Calculated properties

At the GGA-PBEsol level, W2Fe3P (No. 194) shows a cell length a of 4.717 Å, a lattice parameter c of 7.276 Å, a crystallographic density D_x of 13.41 g cm⁻³ and a mean NN distance of 2.405 Å. At the GGA-PBEsol level, NaMgSb (No. 129) (+2% uniaxial strain along [110], other dimensions held) shows a lowest ω_opt(Γ) (< 0 if imaginary) of 74.49 cm⁻¹. According to r²SCAN, CdSiO3 (R-3c) has a formation enthalpy of -2.13 eV/atom. In the lab, CdSiO3 (monoclinic, P21/c) shows a formation enthalpy of -1189 kJ/mol (298 K). At the GGA-PBEsol level, ZnZrO3 (zinc zirconate) (No. 161) shows a crystallographic density D_x of 5.851 g cm⁻³, a mean NN distance of 2.012 Å, a cell length a of 5.293 Å, a lattice parameter c of 14.36 Å and an average distance from the Zr site to its 3 nearest neighbors of 2.050 Å. According to PET-OMat-S (machine-learned potential), Ca2MgSe3 (No. 71) (remark: without LO-TO splitting) has a maximum zone-center phonon frequency (no LO-TO splitting) of 220 cm⁻¹. According to GGA-PBEsol, Ag7Cu (No. 65) has a formation enthalpy of 0.04 eV/atom. According to GGA-PBEsol, LaLuO3 (lanthanum lutetium oxide) (No. 167) has a formation enthalpy of -3.53 eV/atom. At the DFT-LDA level, CdHg3Zn4Te8 (P3m1) shows a V/N of 30.5 A^3/atom. At the r²SCAN level, Fe4Co6MnPd5 (P-1) shows a net magnetic moment μ of 1.76 Bohr magnetons per atom. At the DFT-LDA level, MgAu2Ga (No. 225) (on the lattice of MgAu2Al) (remark: doubtful) shows an average electron speed at the Fermi level of 10.70 10⁵ m/s. At the GLLB-SC level, Sc2Ga4AlInO12 (No. 5) (+1% uniaxial strain along [100]) shows a calculated smallest valence-to-conduction band gap at the same k-point of 5.348 eV. At the r²SCAN level, GaIn3AlN5 (No. 160) (on the lattice of ScIn3AlN5) shows a second-order elastic constant C33 of 289.1 GPa, a second-order elastic constant C44 of 57.65 GPa, a Poisson's ratio (Voigt–Reuss–Hill average) of 0.274, a speed of sound (longitudinal, polycrystalline) of 6.092 km/s, a polycrystalline transverse sound velocity of 3.399 km/s and a θ_D from elastic constants of 463.9 K. At the MACE-MPA-0 (machine-learned potential) level, Mo2In2C (P63/mmc) (-1% biaxial strain in the (0001) plane) shows a V/N of 16.3 A^3/atom. According to r²SCAN, NiZn7 (No. 225) (-2.4% biaxial strain in the (111) plane) has a V/N of 12.9 A^3/atom. According to MACE-MPA-0 (machine-learned potential), Sc2VAsO8 (No. 82) (-1% uniaxial strain along [001]) has a V/N of 10.7 A^3/atom. At the PET-OMAD-S (machine-learned potential) level, In5NP2As2 (R3m) shows a B_0 of 65 GPa. According to vdW-DF2, CaV4O10 (No. 25) (spins alternating (100) planes) (remark: doubtful: it includes the strain energy of another functional's geometry) has a ΔE with respect to the FM-initialized state of 4.72 meV per V atom. At the HSE level, CdMgSeTe (No. 160) shows a formation enthalpy of -0.95 eV/atom. At the PET-OMat-S (machine-learned potential) level, PbCrF6 (No. 148) (remark: without LO-TO splitting) shows a maximum zone-center phonon frequency (no LO-TO splitting) of 594 cm⁻¹. At the GGA-PBEsol level, CoNi3S4 (P-43m) shows a V/N of 15.8 A^3/atom. According to rev-vdW-DF2, MnS5F (No. 5) has a formation enthalpy of -0.52 eV/atom. At the LDA+U level, MgNiO2 (No. 47) shows a hole conductivity effective mass (directional harmonic mean) of 1.043 m0 and a highest spin magnetic moment among all atomic sites of 1.620 μB. According to GGA-PBEsol, LuCu6O8 (No. 225) has a lowest ω_opt(Γ) (< 0 if imaginary) of 102.1 cm⁻¹. At the r2SCAN+D3(BJ)-ATM+SOC level, BaF2 (barium fluoride) (No. 129) (-1.5% uniaxial strain along [110]) shows a calculated VBM–CBM gap of 6.97 eV. Experimentally, unstrained BaF2 (cubic fluorite, Fm-3m) has a band gap of 11.0 eV. At the HSE level, Au2CdGeS4 (Pmn21) shows a calculated VBM–CBM gap of 2.03 eV. At the rev-vdW-DF2 level, TiTe2 (titanium ditelluride) (No. 205) shows a DOS within ~0.4 eV of E_F of 1.318 states/eV per atom, a spin polarization near the Fermi level of 13.84 %, a G_Hill of 25.81 GPa, a Young's modulus E in the Hill approximation of 68.86 GPa, a highest spin magnetic moment among all atomic sites of 0.190 μB and a ΔE vs. 1T structure of 247.6 meV per atom. At the r²SCAN level, Sr2NCl (strontium nitride chloride) (No. 166) (remark: without LO-TO splitting) shows a maximum zone-center phonon frequency (no LO-TO splitting) of 394 cm⁻¹. At the HSE level, layered double perovskite Cs4CdBi2Cl12 shows an electron effective mass of 0.60 m0. At the r2SCAN+D3(BJ) level, TiSnS2Se2 (Cm) (-0.8% uniaxial strain along [010]) shows a DOS within ~0.2 eV of E_F of 0.189 states/eV per atom, an E(ε) − E(0) of 0.370 meV per atom and a tension-positive uniaxial stress of -0.721 GPa. At the GGA-PBEsol level, Co3AgCu4In4 (P3m1) shows a DOS within ~0.4 eV of E_F of 0.846 states/eV per atom, a spin polarization near the Fermi level of -39.29 % and a highest spin magnetic moment among all atomic sites of 1.135 μB. At the DFT-LDA level, RePtS2Se2 (Pm) shows a DOS within ~0.2 eV of E_F of 0.574 states/eV per atom. According to r2SCAN+rVV10, C6H4F8N2O6 (P-1) has a calculated smallest valence-to-conduction band gap at the same k-point of 4.818 eV.